Calculated properties

- LuMnF6 in I4/mmm: r²SCAN+U m* of holes parallel to the (001) plane 5.1 mₑ, hole mass parallel to the c-axis 0.59 mₑ
- Ag₃Y₃SbS₈ in R3̄m: r²SCAN width of the hyperbolic region 0.29 eV, interband ε_2 averaged over 800–2500 nm 0.68
- Fe5ZnAl2 in I4/mmm: r²SCAN number of 3d electrons per iron atom in filled states 6.8, occupied Fe 3d band center relative to the Fermi level -2.60 eV, number of 3d electrons per zinc atom in filled states 9.9, occupied Zn 3d band center relative to the Fermi level -7.58 eV, number of 3p electrons per aluminum atom in filled states 2.7, occupied Al 3p band center relative to the Fermi level -4.01 eV
- SrHf4(AsO4)6 in R-3: r²SCAN number of 5d electrons per hafnium atom in filled states 1.7, barycentre of the filled part of the Hf 5d band referenced to the valence band edge E_v -3.11 eV, number of 4s electrons per arsenic atom in filled states 0.5, barycentre of the filled part of the As 4s band referenced to the valence band edge E_v -8.09 eV, number of 4p electrons per arsenic atom in filled states 1.1, barycentre of the filled part of the As 4p band referenced to the valence band edge E_v -4.43 eV